formula  case  functional  remark  result
bare Mo(110) surface  band of the in-plane vibration of H bonded to three Mo (the 2nd highest in wavenumber of 3 such; 3 modes per cell) at the reacting site after the step SiH2* → SiH* + H* (earlier: SiH4 dissociates at its bond to H, then the fragment gives H to the face), A_cell = 1.1 nm²  DFT-PBEsol  not checked against measurements; the product may have lower forms  IR band intensity per simulation cell (electric field along the surface normal) 0.1 km/mol
amorphous InGaZnO4 with 6.9 OH per nm²  band of the O-H stretch of OH bonded to Ga (one mode per cell) at the reacting site after the step O-HfCl3* + H2O → O-HfCl2(OH)* + HCl (earlier: HfCl4 binds at O-H and loses Cl as HCl), 1.2 nm² cell  rev-vdW-DF2  not checked against measurements; one small patch, and a learned potential made the glass; other bonds also changed, which the equation doesn't show; the product may have lower forms  IR band intensity per simulation cell (electric field along the surface normal) 6.3 km/mol
OH-terminated amorphous SiO2 (4.1 OH nm⁻²)  band of the Si-O stretch of OH bonded to Si (the 3rd highest in wavenumber of 3 such; one mode per cell) at the reacting site after the step (O)2Hf(NEtMe)2* + H2O → (O)2Hf(NEtMe)(OH)* + HNEtMe (earlier: Hf(NEtMe)4 binds at O-H and loses NEtMe as HNEtMe, then the grafted group loses NEtMe as HNEtMe to another O-H), A_cell = 1.5 nm²  DFT-PBEsol  not checked against measurements; one small patch, and a learned potential made the glass; the product may have lower forms  IR band intensity per simulation cell (electric field along the surface normal) 10 km/mol
bare Ir(111)  band of the umbrella of CH3 bonded to Al and Ir (one mode per cell) at the reacting site before the step Cl* + AlMe2* → AlMe2Cl (earlier: AlMe2Cl monomer dissociates at its bond to Cl), 1.0 nm² cell  r2SCAN+rVV10  not checked against measurements  IR band intensity per simulation cell (electric field along the surface normal) 0.3 km/mol
bare Co(0001) surface  band of the symmetric Co-Mo stretch of Mo bonded to three Cl, five Co and O (mixed with the motion of the slab's own bonds; one mode per cell) at the reacting site after the step MoOCl4 → MoOCl3* + Cl*, A_cell = 0.8 nm²  r2SCAN+rVV10  not checked against measurements; the product may have lower forms; less sure, as it couples to atoms that were held  IR band intensity per simulation cell (electric field along the surface normal) 0.0 km/mol
hydroxylated m-HfO2(-111) surface (OH coverage: 2.3 nm⁻² terminal, 2.3 nm⁻² bridging)  band of the skeletal bend at Si bonded to C, two Cl and two O (one mode per cell) at the reacting site after the step O-H* + Si(nPr)Cl3 → O-Si(nPr)Cl2* + HCl, A_cell = 1.3 nm²  rev-vdW-DF2  not checked against measurements; the product may have lower forms  IR band intensity per simulation cell (electric field along the surface normal) 0.1 km/mol
(0001) face of beta-Si3N4 carrying 6.0 NH2 sites and 6.0 NH sites per nm²  band of the Si-N stretch of NH2 bonded to Si (mixed with the motion of the slab's own bonds; 4 modes per cell) at the reacting site before the step N-H* + Hf(MeCp)2Me(OMe) → N-Hf(MeCp)2(OMe)* + CH4, A_cell = 1.5 nm²  r2SCAN+rVV10  not checked against measurements  IR band intensity per simulation cell (electric field along the surface normal) 90 km/mol
bare buckled-dimer Si(100)-p(2×2) surface  band of the rock of CH3 bonded to Si (mixed with the antisymmetric Si-C stretch of CH3 bonded to Si; the 3rd highest in wavenumber of 3 such; 2 modes per cell) at the reacting site after the step SiMe3Cl → SiMe3* + Cl*, A_cell = 1.2 nm²  r2SCAN+rVV10  not checked against measurements; the product may have lower forms  IR band intensity per simulation cell (electric field along the surface normal) 0.0 km/mol
hydroxylated MgO(111) at a bridging-OH coverage of 13.1 per nm²  band of the bend of OH bonded to Hf and three Mg (one mode per cell) at the reacting site after the step O-H* + Hf(NMe2)4 → O-Hf(NMe2)3* + HNMe2, A_cell = 0.9 nm²  DFT-PBEsol  not checked against measurements; the product may have lower forms; rough, from few k-points  in-plane IR intensity per cell (x + y) 120 km/mol
bare Ru(0001)  band of the up-and-down vibration of H bonded to three Ru (one mode per cell) at the reacting site after the step aniline → NHPh* + H* (aniline dissociates at a bond to H), 1.0 nm² cell  rev-vdW-DF2  not checked against measurements; the product may have lower forms  IR band intensity per simulation cell (electric field along the surface normal) 0.2 km/mol
hydroxylated α-Al2O3(0001), with 15.3 bridging OH per nm²  band of the Mo-F stretch of F bonded to Mo (mixed with the Al-O stretch of OH bonded to two Al; the lower in wavenumber of 2 such; one mode per cell) at the reacting site before the step O-H* + O-MoF5* → (O)2MoF4* + HF (earlier: MoF6 binds at O-H and loses F as HF), 1.4 nm² cell  r2SCAN+rVV10  not checked against measurements; less sure, as it couples to atoms that were held  IR band intensity per simulation cell (electric field along the surface normal) 8.4 km/mol
bare InP(110)  band of the umbrella of CH3 bonded to Si (3 modes per cell) at the reacting site after the step SiMe3(NMe2) → SiMe3* + NMe2*, A_cell = 1.5 nm²  DFT-PBEsol  not checked against measurements; the product may have lower forms; rough, from few k-points  in-plane IR intensity per cell (x + y) 190 km/mol